According to r²SCAN+U, MnAlO3 (P-1) has a magnetic moment of 0.00 Bohr magnetons per atom.
At the DFT-r2SCAN level, BaRh2B2C (I4/mmm) shows a magnetic moment of 0.00 Bohr magnetons per atom.
At the DFT-PBE level, BaAs3 (C2/m) shows a magnetic moment of 0.00 Bohr magnetons per atom.
According to r²SCAN+rVV10, Ba2Mg3CdSb4 (C222) has a magnetic moment of 0.00 Bohr magnetons per atom.
According to DFT-r2SCAN, KNi4As3 (P4/mmm) has a magnetic moment of 0.00 Bohr magnetons per atom.
At the r²SCAN+rVV10 level, Y3BiO4Br4 (P4mm) shows a magnetic moment of 0.00 Bohr magnetons per atom.
At the r²SCAN+U level, Na3FeO4 (sodium ferrate(V)) (P2/c) shows a magnetic moment of 0.00 Bohr magnetons per atom.
According to r²SCAN+rVV10, Na3Cu2Te3 (C2/m) has a magnetic moment of 0.00 Bohr magnetons per atom.
According to DFT-r2SCAN, KMgAl2P3 (P42/mmc) has a magnetic moment of 0.00 Bohr magnetons per atom.
According to DFT-r2SCAN, Gd4B3C4 (P2/m) has a magnetic moment of 2.56 Bohr magnetons per atom.
At the r²SCAN+rVV10 level, CrO2 (chromium dioxide) (I-42d) shows a magnetic moment of 0.67 Bohr magnetons per atom. Experiment gives CrO2 (P42/mnm) a saturation moment per atom of 0.69 μB (low-temperature saturation value).
At the DFT-r2SCAN level, MgMnTiVO6 (P1) shows a magnetic moment of 0.00 Bohr magnetons per atom.